DFT results

Compound & Space group & System & Functional & Remark & Result & experiment \\
\hline
CoSn₂Si₂ & P3̄m1, #164 & - & r²SCAN & - & formation enthalpy 0.02 eV/atom & - \\
PbFeO(BO₃) & Pnma, #62 & - & HSE & - & bulk modulus K at the HSE06 level 67 GPa; HSE06 shear modulus G 37 GPa; HSE06 Young's modulus 94 GPa & - \\
K₃Al₂Bi₃ & Cmcm, #63 & without spin polarization & r²SCAN & - & ρ 4.77 g/cc; E_coh 2.43 eV/atom; density of states at the Fermi level 0.017 per eV per atom & - \\
SrCoRh & P4/nmm, #129 & - & r²SCAN & - & rigidity modulus 25 GPa; elastic modulus 65 GPa & - \\
AlPO4 & Cc & - & r²SCAN & - & formation enthalpy -2.66 eV/atom & AlPO4 (phase not stated): formation enthalpy -1733.8 kJ/mol (single crystal, 298 K) \\
Dy₂MgS₄ & Cmc2₁, #36 & - & r²SCAN & 4f moments left out & net magnetic moment μ 0.00 Bohr magnetons per atom & - \\
Ti₂AuZnSb₃ & Aem2, #39 & - & r2SCAN+rVV10 & - & formation enthalpy -0.37 eV/atom & - \\
Cu2PF & P1 & - & r2SCAN+rVV10 & - & average volume per atom 13.5 Å^3/atom & - \\
Li4Mn4CN2S & Pnc2 & (100) surface & r²SCAN & - & surface energy σ 0.57 J m⁻² & - \\
Sb₂F₅ & C2/c, #15 & - & r2SCAN+rVV10 & - & ρ 4.86 g/cc; energy relative to the most stable decomposition products 104 meV per atom; E_coh 3.72 eV/atom & - \\
BaSrY₂S₅ & Cmcm, #63 & - & r²SCAN & - & average volume per atom 26.6 Å^3/atom & - \\
BeB₂C & C2, #5 & - & r²SCAN & - & net magnetic moment μ 0.00 Bohr magnetons per atom & - \\
Sr₂ZnO₂(SeO₄) & P2₁/c, #14 & - & r²SCAN & - & calculated minimum direct band gap 2.52 eV & - \\
Mg₂ZnO₃ & P3̄m1, #164 & - & r²SCAN & - & ρ 4.75 g/cc; energy relative to the most stable decomposition products 34 meV per atom; E_coh 4.73 eV/atom & - \\
Ca₃AsP & R3c, #161 & - & r²SCAN & - & rigidity modulus 20 GPa; elastic modulus 51 GPa & - \\
MgZn₂Te₃ & P3₁, #144 & - & r2SCAN+rVV10 & - & net magnetic moment μ 0.00 Bohr magnetons per atom & - \\